{"formula": "alpha-GaN", "case": "complex of a Sc-for-Ga substitution and a Mn-for-Ga substitution, charge +2, spin 1, about Cs symmetry, nucleus: Ga with 4 N at 1.92 to 2.04 Å, 3.18 Å from the atom with the most spin, mean of 2 alike", "xc": "HSE06 hybrid DFT", "C_Q(⁶⁹Ga) [MHz]": 31.4, "nuclear quadrupole coupling asymmetry η": 0.07, "∫(ρ↑ − ρ↓) dV over the atom's Voronoi cell [electrons]": 0.008, "l = 0 projected spin population in the atom's PAW sphere [electrons]": 0.003, "p-orbital spin population in the atom's PAW sphere [electrons]": 0.006}
{"formula": "beta-Ga2O3", "sg": "C2/m", "case": "Zn on Ga's site next to interstitial Li, charge +2, spin 1, on the Ga site with 4 O at a mean 1.84 Å, about Cs symmetry, nucleus: Ga with 4 O at 1.83 to 1.86 Å, 3.25 Å from the atom with the most spin", "xc": "HSE06 hybrid DFT", "C_Q(⁶⁹Ga) [MHz]": -18.5, "nuclear quadrupole coupling asymmetry η": 0.59, "∫(ρ↑ − ρ↓) dV over the atom's Voronoi cell [electrons]": -0.004, "l = 0 projected spin population in the atom's PAW sphere [electrons]": -0.003, "p-orbital spin population in the atom's PAW sphere [electrons]": -0.004, "d-projected spin magnetization within the atom's PAW sphere [electrons]": 0.002}